First-principles data

## Au2In4Sc5 in Pbam, No. 55
DFT (r2SCAN) results
ΔHf: -0.7 eV/atom

## Na4PdU3N8 in C2/m
DFT (r2SCAN) results
ΔHf: -0.9 eV/atom

## CoCu3Y4 in Pmm2, No. 25
DFT (r2SCAN) results
ΔHf: -0.2 eV/atom

## AlNi15Ti4 in P4/mmm, No. 123
DFT (r2SCAN) results
ΔHf: -0.5 eV/atom

## Li3O6TiV2 in P-1, No. 2
r2SCAN+U results
ΔHf: -2.6 eV/atom

## NaBa3Sm3Si6O20 in Ama2
DFT (r2SCAN) results
ΔHf: -3.3 eV/atom

## Cl12Fr4InSb in P4/mmm, No. 123
r2SCAN+rVV10 results
ΔHf: -1.8 eV/atom

## Nb12RuSn3 in Pmmm, No. 47
DFT (r2SCAN) results
ΔHf: -0.2 eV/atom

## Er2O6W in P2/c, No. 13
DFT (r2SCAN) results
ΔHf: -3.4 eV/atom

## In3MoNi12 in P4/mmm, No. 123
DFT (r2SCAN) results
ΔHf: -0.1 eV/atom

## PmYCl3 in C2/m
r2SCAN+rVV10 results
ΔHf: -2.2 eV/atom

## C8H14Cl4O5Sn2 in P-1, No. 2
r2SCAN+rVV10 results
ΔHf: -0.5 eV/atom

## NNi3Zn in Pm-3m, No. 221
DFT (r2SCAN) results
ΔHf: -0.2 eV/atom

## Yb5CuSn3 in P63/mcm
DFT (r2SCAN) results
ΔHf: -0.6 eV/atom

## AgCl6K2Ni in I4/m, No. 87
r2SCAN+U results
ΔHf: -1.4 eV/atom

## CaMg2Ag in P4/nmm
DFT (r2SCAN) results
ΔHf: -0.2 eV/atom

## PaRb2S3 in C2/m, No. 12
r2SCAN+rVV10 results
ΔHf: -1.8 eV/atom

## BaGe2Pd3 in P6/mmm, No. 191
DFT (r2SCAN) results
ΔHf: -0.6 eV/atom

## ZrCoAu in Cmcm
DFT (r2SCAN) results
ΔHf: -0.4 eV/atom

## Br8Li2SnTh in P-1, No. 2
r2SCAN+rVV10 results
ΔHf: -1.6 eV/atom

## YMgFe in Cmcm
DFT (r2SCAN) results
ΔHf: 0.0 eV/atom

## double perovskite Br6Cs2DyNa
r2SCAN+rVV10 results
ΔHf: -2.1 eV/atom

## CsNiO8Os2 in P-1, No. 2
r2SCAN+U results
ΔHf: -1.3 eV/atom

## LiTl2AlCl6 in Fm-3m
DFT (r2SCAN) results
ΔHf: -1.6 eV/atom

## CsF8K3Rb4 in R-3m, No. 166
DFT (r2SCAN) results
ΔHf: -2.9 eV/atom

## AuCsPS2Se in C2/m, No. 12
r2SCAN+rVV10 results
ΔHf: -0.7 eV/atom

## AmCl8Ga2 in P2/c, No. 13
r2SCAN+rVV10 results
ΔHf: -1.7 eV/atom

## Sc5Te2 in Cmcm, No. 63
DFT (r2SCAN) results
ΔHf: -0.7 eV/atom

## Ga2NiO6Te in C2/c, No. 15
r2SCAN+U results
ΔHf: -1.7 eV/atom

## Mg3Sb2 in C2/m
r2SCAN+rVV10 results
ΔHf: -0.5 eV/atom
experiment: Mg3Sb2 (hexagonal, P-3m1): formation enthalpy = -300 kJ/mol (298 K)

## Ba4OP2 in I4mm, No. 107
r2SCAN+rVV10 results
ΔHf: -1.7 eV/atom

## EuMnOSe in Cmc2_1, No. 36
DFT (r2SCAN) results
ΔHf: -2.1 eV/atom